Al3PAsSb [No. 156], (11-20) slab, 8.2 Å film by rSCAN => ionization energy 5.43 eV
GaP [I-4m2], neutral Ga vacancy, under +1.2% of biaxial strain in the (001) plane, 32-atom cell, P-rich by PBE+D3 (remark: doubtful: it includes the strain energy of another functional's geometry) => formation energy 3.67 eV
VSiC2 [No. 160], In_V, 1 in 7 by PET-OMat-S (machine-learned potential) => substitution energy 1.46 eV
Li3Ag [No. 194], (0001) slab, 11.6 Å film by RPBE => density of states within about 0.2 eV of the Fermi level 0.497 states/eV per atom
Ni2Al5 [R-3m] by EAM (force field) => bulk modulus 116 GPa
NiAl2 [No. 139], Zn_Al, 1 in 18 by rev-vdW-DF2 => density of states within about 0.4 eV of the Fermi level 0.260 states/eV per atom
tantalum digermanide [No. 153], Al_Ge, 1 in 18 by MACE-MPA-0 (machine-learned potential) => substitution energy -0.33 eV
MgTaNbO6 [No. 113], Mg_Ta⁰, 36-atom cell by HSE06 hybrid DFT (remark: doubtful) => net spin moment of the cell 1 μB
antifluorite Mg2Ge [Fm-3m], Sn substituting for Ge, 1 in 8 by HSE06 hybrid DFT => calculated widest gap near the Fermi level 0.369 eV, calculated gap between filled and empty levels 0.369 eV; vs expt.: undoped Mg2Ge (Fm-3m): band gap 0.57 eV (0 K, indirect)
Cr2TaNbO8 [No. 44] by PBE+rVV10L+U (remark: doubtful) => mean electron effective mass 1.57 m_e
PdAu [No. 166], (11-20) slab, 9.9 Å film by DFT (PBE) (remark: doubtful) => density of states within about 0.2 eV of the Fermi level 0.793 states/eV per atom
clausthalite (lead(II) selenide), Se_Pb⁰, 32-atom cell, Pb-rich by DFT (PBEsol) (remark: doubtful) => formation energy 3.68 eV